| Crystal | Symmetry | System | Theory | Result |
|---|---|---|---|---|
| Al₄Mg | P1̄ | (010) slab, 4.7 Å slab | DFT (LDA) | E_vac − EF 4.13 eV |
| CuBiSeO | P4/nmm | (100) slab, 7.8 Å slab | DFT-HSE06 | calculated minimum direct band gap 1.284 eV |
| Hf2ZrSe3Te3 | P3m1 | - | r2SCAN+rVV10 | density of states N(E) averaged over approximately EF ± 0.4 eV 0.175 states/eV per atom |
| AlBNP | P6̄m2 | - | PBE+D3(BJ) | a-axis lattice constant 3.158 Å; lattice parameter c 6.524 Å; ρ_calc 2.439 g cm⁻³; mean NN distance 1.823 Å; average distance from P to its 3 nearest neighbors 1.823 Å |